- NO2F (Cc), (11-1) surface: r²SCAN+rVV10 surface energy 0.10 J/m2
- β-silicon nitride, (11-20) slab, differently terminated: r2SCAN surface energy 3.45 J/m2; vs experimental value: Si3N4 (phase not stated): mean surface energy = 1.8 J/m² (clean powder surface)
- NaBaMgGeN3 (C2/m, no. 12), (11-1) slab: r2SCAN surface energy 0.81 J/m2
- Li4H (R-3m, no. 166), (0001) slab: r2SCAN surface energy 0.68 J/m2
- RbPrZnS3 (Cmcm, no. 63), (041) slab: r²SCAN+rVV10 (remark: perhaps lowered by a distortion) surface energy 0.50 J/m2
- Mg2Al3Si5 (P4/mmm, no. 123), (103) slab: r2SCAN surface energy 0.46 J/m2
- In3Se2S2 (C2/m, no. 12), (201) slab: r2SCAN surface energy 0.20 J/m2
- Cu2SCl (Pmn21), (011) surface: r2SCAN surface energy 0.29 J/m2
- UB12 (Fm-3m), (110) surface: r2SCAN surface energy 3.33 J/m2
- PbZnO2 (Pbca, no. 61), (010) slab: r2SCAN surface energy 0.40 J/m2
- PdF2-type NiF2 (Pa-3), (211) surface: r2SCAN surface energy 0.95 J/m2
- Mn3Pt (P63/mmc), (0001) surface: r2SCAN surface energy 1.62 J/m2
- Zr5Cu4 (I4/mmm), (114) surface: r2SCAN surface energy 1.85 J/m2
- Pd5Au2O8 (C2/m), (023) surface: r2SCAN surface energy 1.14 J/m2
- tungsten trioxide (WO3) (I-42d, no. 122), (111) slab: r²SCAN+U surface energy 0.69 J/m2
- Fe3CoSi4 (P1, no. 1), (01-1) slab: r2SCAN surface energy 2.14 J/m2
- CsMo3S3 (P63/m, no. 176), (13-40) slab: r²SCAN+rVV10 surface energy 0.36 J/m2
- Fe8NiPd3 (P4/mmm, no. 123), (001) slab: r2SCAN surface energy 2.10 J/m2
- Te4S (C2, no. 5), (20-3) slab: r²SCAN+rVV10 surface energy 0.28 J/m2
- fluorite-type PtGa2 (Fm-3m), (211) surface: r2SCAN surface energy 1.23 J/m2
- Sc2PdB3C3Bi (P-6), (0001) surface: r2SCAN surface energy 1.49 J/m2
- Hf12Ti8Be2Ga5Sb9 (P-62m, no. 189), (10-10) slab: PBEsol surface energy 1.42 J/m2
- gallium (Ga) (Pnnm, no. 58), (100) slab: PBEsol surface energy 0.42 J/m2; vs experimental value: Ga (Cmce): mean surface energy = 0.77 J/m² (293 K)
- RuSb2Te (P21/c), (010) surface: r2SCAN surface energy 0.80 J/m2
- PdBi (P63/mmc, no. 194), (11-20) slab: r2SCAN surface energy 0.75 J/m2
- ScTiOs2 (Fm-3m, no. 225), (211) slab: PBEsol surface energy 2.85 J/m2
- SnGe2O6 (C2/c, no. 15), (100) slab: r2SCAN surface energy 0.86 J/m2
- LiScAu6 (Fm-3m, no. 225), (100) slab: r2SCAN surface energy 1.01 J/m2
- Tl3VO4 (I-43m), (211) surface: r2SCAN (remark: perhaps lowered by a distortion) surface energy 0.14 J/m2
- NbVO5 (P4/nmm, no. 129), (001) slab: r2SCAN surface energy 0.32 J/m2
- CuBe2BS4 (Pmn21, no. 31), (010) slab: r²SCAN+rVV10 surface energy 0.69 J/m2
- Ca5MnCl12 (C2/m), (13-2) surface: r²SCAN+U+rVV10 surface energy 0.38 J/m2